Calculated properties

We ran DD-RSH-CAM on a Pb_Si center in α-quartz silicon dioxide (#154) (remark: a further charge may be stable) and found that its lowest stable charge state q is -2 e. We ran r2SCAN ΔSCF on r2SCAN+rVV10 geometries on a C atom (bonded to 3 F and C; C-F 1.34 to 1.35 Å, C-C 1.52 Å) of intact adsorbed hexafluoroacetylacetone (enol) on bare C54-TiSi2(001) (coverage 0.64 per nm²) (remark: its lab check passed, but had no case like this; the thin slab distorts; the surface is metastable, as it has a lower form) and found that its EB(C 1s) (EF = 0, calibrated to one experimental line) is 292.44 eV. When Sb in place of one Pd atom 1.9 Å below the Pd(100) surface is calculated with RPBE on rescaled rev-vdW-DF2 geometries (remark: the same calculation in rev-vdW-DF2 missed its lab check on pure metals), the substitutional incorporation energy (Sb source: gaseous SbH3 minus 3/2 H2, Pd sink: crystalline Pd) is -3.01 eV and the solute segregation energy (zero at the corresponding site 3.9 Å deep, negative where this site is more stable) is -0.07 eV. We ran HSE06 on r2SCAN geometries on an O atom (bonded to 2 Ga and 1 Zn; 3.98 Å from the defect) at interstitial H (charge -1; as H on metal; nearest metals Zn at 1.6 Å, Zn at 1.7 Å, Zn at 2.4 Å, Zn at 2.8 Å and Ga at 3.5 Å) in non-crystalline Ga-Zn oxide of metal composition Ga:Zn = 2:1 (remark: such values missed their lab check; a learned potential made the glass; usually not the lowest form at this charge; includes a lasting rearrangement of the glass) and found that its ¹⁷O quadrupole coupling C_Q (eQV_zz/h) is -4.92 MHz. When gaseous Si(tBu)F3 (name: (tert-butyl)trifluorosilane) is calculated with ωB97X-D3(BJ), the zero-point energy is 3.594 eV. When an In atom (bonded to 5 O; 3.78 Å from the defect) at interstitial H (charge -1; as H on metal; nearest metals In at 1.9 Å, In at 2.0 Å, Zn at 3.3 Å, Zn at 3.3 Å and Ga at 3.3 Å) in InGaZnO4 with an amorphous structure is calculated with r²SCAN (remark: such values missed their lab check, which had only other elements; a learned potential made the glass; usually not the lowest form at this charge), the C_Q (e²qQ/h) of ¹¹⁵In is -304 MHz and the electric field gradient asymmetry parameter is 0.43. When the gas-phase reaction SeH(NHMe) → Se + MeNH2 is calculated with ωB97M(2)//PBE0-D3(BJ) (remark: not checked against measurements), the reaction enthalpy at 298 K is 122.8 kJ/mol. When a Li_Sn center in cassiterite (stannic oxide) (chemical potentials referenced to the elemental phases) is calculated with rev-vdW-DF2 with HSE06 band edges (remark: not checked against measurements), the ΔHf (EF = E_VBM + Eg/2) is 5.97 eV and the defect charge state q (EF at midgap) is -1 e. When gaseous ZrHF (name: fluorohydridozirconium) is calculated with CCSD(T)//ωB97X-D3(BJ) (remark: not checked against measurements), the ionisation energy (vertical) is 7.14 eV and the adiabatic IP is 7.04 eV. We ran HSE on a P_Hf center in monoclinic hafnia (spin-polarized, total moment 0 μB at charge state +1 and 1 μB at charge state 0, not the lowest-energy structure but a metastable one at charge state 0) (remark: one charge is never the lowest (negative U); the host also self-traps holes; such energies were too low in their lab check) and found that its vertical photoluminescence energy for hole capture at charge 0 is 3.88 eV. We ran scalar-relativistic ωB97M-V on the Na + Rh system (two neutral atoms in free space) (for the lowest-energy unrestricted determinant found) (remark: unlike r2SCAN's) and found that its net number of unpaired electrons at 0.2 Å is 0.00 and its net number of unpaired electrons at 0.25 Å is 0.00. When the B_Si-Cr_i associate in diamond cubic silicon (charge 0, spin 5/2, about C3v symmetry, nucleus: Cr with 1 B at 2.25 Å and 9 Si at 2.47 to 2.79 Å, part of the defect and with the most spin) is calculated with DD-PBE0 on HSE06 geometries (remark: not checked against measurements), the ⁵³Cr quadrupolar coupling constant CQ is 5.96 MHz. We ran r2SCAN+rVV10 on the reaction Hf(MeCp)2Me(OMe) → C14H19HfO* + H* (by C-H scission; Hf(MeCp)2Me(OMe) = methoxo(methyl)bis(methylcyclopentadienyl)hafnium) at a full inhibitor layer of aniline (bound by aniline → C6H6N* + ½ H2; 1.9 per nm²), less one molecule per cell, on bare Ru(0001) (1.57 nm² cell) (remark: an unconfirmed saddle; other bonds change too) and found that its Bader atomic charge of the C atom taking part in the reaction, at the transition state is -0.44 e and its Bader atomic charge of the H atom taking part in the reaction, at the transition state is -0.03 e. We ran r2SCAN+rVV10 on wurtzite GaN with Zn on 16.7% of the cation sites and Si on 16.7% of the cation sites ((0001) film at 0% biaxial strain, one quasi-random Ga32Zn8Si8N48 cell) (remark: not checked against measurements) and found that its clamped static relative permittivity perpendicular to the c axis is 9.94 and its static dielectric constant along c at fixed strain is 10.88. We ran DFT-LDA on polar orthorhombic (Pca21) Hf0.5Zr0.5O2 with Al on 6.25% of the cation sites and compensating vacancies on 1.56% of the O sites (stress-free, one quasi-random Hf15Zr15Al2O63 cell) (remark: not checked against measurements) and found that its a-axis lattice parameter is 5.179 angstrom, its b-axis lattice parameter is 4.977 angstrom and its cell length c is 5.004 angstrom. When a single Cu adatom at a close-packed Cu(100) step with Ge occupying half of the edge sites in alternation is calculated with transition-state theory on r2SCAN+rVV10 (remark: this method missed its lab check on barriers; the added element's arrangement is assumed), the step-down hop rate per path at 25 °C is 0.18 s⁻¹, the step-down hop rate per path at 100 °C is 86 s⁻¹, the step-down hop rate per path at 250 °C is 98000 s⁻¹ and the step-down hop rate per path at 400 °C is 4.9e+06 s⁻¹. When cubic LuRu (#221) is calculated with r²SCAN (remark: not checked against measurements), the contribution of open sheets to the total Fermi surface area is 58 % and the contribution of closed hole sheets to the total Fermi surface area is 42 %. We ran LC-ωPBE-D3(BJ)/SMD//B3LYP-D4 on the aqueous cleavage of the Si-N bond of Si(OH)3-NHSi(OH)3 (a cluster model of silicon nitride) by H3PO4 (3 further explicit waters, etchant at 1 mol/L, associative path) (remark: this method missed its lab check) and found that its G_rel of the reactant complex (RC) at 25 °C, with the infinitely separated reactants set to zero is 17.8 kJ/mol, its ΔG_TS1 relative to the sum of the isolated reactants (Si–O bond making, T = 25 °C) is 37.1 kJ/mol, its ΔG(separated reactants → intermediate adduct) at 25 °C is 11.8 kJ/mol, its Gibbs free energy of TS2 (Si–N bond cleavage) relative to the separated reactants at 25 °C is 32.5 kJ/mol and its Gibbs free energy of the product complex relative to the separated reactants at 25 °C is -50.7 kJ/mol. We ran CCSD(T)//ωB97X-D3(BJ) on the gas-phase dissociative ionization e⁻ + NMe2Pr → CH2NMe2⁺ + C2H5 + 2 e⁻ (parent molecule: N,N-dimethylpropylamine) and found that its thermodynamic energy threshold E_thr at 0 K is 8.86 eV. We ran B2GP-PLYP-D3(BJ)//ωB97X-D3(BJ) on gaseous SiF3O (name: trifluorosiloxy radical) and found that its adiabatic IP is 12.61 eV. When one Mn atom on a free-standing graphene membrane with a F-terminated nanopore made by removing one six-membered ring, with 6 rim atoms bearing one F each is calculated with HSE06+rVV10 on r2SCAN+rVV10 geometries (remark: the same calculation in r2SCAN+rVV10 missed its lab check; the top is a crossing of two electronic states), the ETS (through-sheet penetration, free atom = 0) is 0.93 eV and the energy difference between the penetration transition state and an adatom on the pristine sheet, positive if the transition state is higher is 0.96 eV. We ran PBE0-D3(BJ) on the gas-phase reaction SeH(OH) → Se + H2O (remark: not checked against measurements) and found that its reaction enthalpy at 298 K is 83.6 kJ/mol and its entropy of reaction at 298 K and 1 bar is 103 J/(mol K). We ran r2SCAN-D4//ωB97X-D3(BJ) on the gas-phase dissociative electron attachment e⁻ + tBu-amd → (CH3)2CNC(CH3)NC(CH3)3⁻ + CH3 (parent molecule: the neutral radical of the N,N'-di-tert-butylacetamidinato ligand) (remark: not checked against measurements) and found that its thermodynamic energy threshold E_thr at 0 K is 0.67 eV. When the gas-phase dissociation Sn(OAc)⁺ → Sn + OAc⁺ (rearranged) is calculated with ωB97M-V//ωB97X-D3(BJ) (remark: not checked against measurements; an atom's spin-orbit lowering may be too small), the energy change on dissociation at 0 K is 5.16 eV. When the gas-phase reaction GaMe2(OiPr) + NH3 → GaMe2(NH2) + iPrOH is calculated with ωB97M-V//PBE0-D3(BJ) (remark: not checked against measurements; the saddle lies below the separated products; the reactants first form a complex; the barrier from the reactants' complex may be much higher), the one-step enthalpic barrier at 298 K, measured from the isolated reactants is -16.9 kJ/mol, the one-step Gibbs activation energy at 298 K and 1 bar with respect to the free reactants is 32 kJ/mol, the one-step Gibbs activation energy at 500 K and 1 bar with respect to the free reactants is 65 kJ/mol and the one-step Gibbs activation energy at 700 K and 1 bar with respect to the free reactants is 97 kJ/mol. When the gas-phase reaction RuCpEt(CO)2 + H2O → RuCp(OH)(CO)2 + C2H6 is calculated with transition-state theory on PBE0-D3(BJ) (remark: not checked against measurements; the barrier from the reactants' complex may be much higher), the log10 of the reaction frequency per molecule (s⁻¹) in 100 Pa of co-reactant at 200 °C is -20.5, the log10 of the reaction frequency per molecule (s⁻¹) in 100 Pa of co-reactant at 300 °C is -16.5 and the log10 of the reaction frequency per molecule (s⁻¹) in 100 Pa of co-reactant at 400 °C is -13.6. When a free-standing 1.88 nm thick (0001) film of TaN (P-6m2) (13 atomic layers, both faces Ta-terminated, 300 K, current along [11-20]) is calculated with RPBE on rescaled r2SCAN geometries (remark: not checked against measurements; functionals differ widely on its moments), the ballistic conductance per unit width is 8.90 G₀/nm, the ballistic conductance per unit cross-sectional area is 0.364 ×10¹⁵ S/m², the ballistic conductance per unit area normalised by its bulk value is 8.81 and the ratio of electrical conductivity to that of the bulk for a common constant relaxation time is 7.66. When CH3C(O)CHC(CH2)O on Al/Ir-terminated IrAl(110) is calculated with r2SCAN+rVV10//rev-vdW-DF2 (remark: the same calculation in rev-vdW-DF2 missed its lab check), the E_form (ref. CH4(g), H2O(g), H2(g)) is 4.63 eV. We ran r2SCAN ΔSCF on r2SCAN+rVV10 geometries on a surface W atom (bonded to H and 10 W, and to C of the adsorbate; 0.1 Å above the adsorbate-free surface's top heavy atom; one of 4 alike) beside intact adsorbed RuCp2 on bare W(110) (coverage 0.88 per nm²) (remark: its lab check passed, but had no case like this; partly dissociated, with a bond stretched by over 18%) and found that its EB(W 4f7/2) (EF = 0, calibrated to one experimental line) is 31.28 eV, its ΔEB(W 4f7/2) relative to the substrate line is -0.11 eV, its W 4f7/2 CLS in the initial-state approximation, relative to the substrate peak is -0.01 eV and its final-state term of ΔEB(W 4f7/2) relative to the substrate peak is -0.10 eV. When the reaction Ta-O + H2O → Ta-OH + H-O of one molecule with one Ta-O bond in amorphous-phase Ta2O5 (representative scissile bond of 1.81 Å, attacked Ta center 5-fold coordinated by O, departing O 2-fold by Ta with a bond angle of 141°) is calculated with r2SCAN+rVV10 (remark: not checked against measurements; a learned potential made the glass; other bonds change too; the search is unsure in glasses with a metal), the E(pre-reaction complex) − E(empty glass) − E(free molecule) is -0.36 eV. When slip by 1/3[1-100] on (0001) in hexagonal SiC (silicon carbide) (#186) (glide set of the 6H polytype, 3% tension perpendicular to the slip plane, energies including the work done against the constant applied stress) is calculated with PBEsol on r2SCAN geometries (remark: not checked against measurements), the γ_usf with in-plane atomic positions held fixed and relaxation along the plane normal is 2760 mJ/m² and the γ-surface energy at the full slip vector, atoms relaxed only perpendicular to the slip plane is 2.8 mJ/m². When MoCl(CO)3⁻(g) → Mo(CO)3⁻(g) + Cl(g) is calculated with ωB97M-V//ωB97X-D3(BJ) (remark: not checked against measurements; unsure, as CCSD(T) disagrees), the energy change on dissociation at 0 K is 5.92 eV.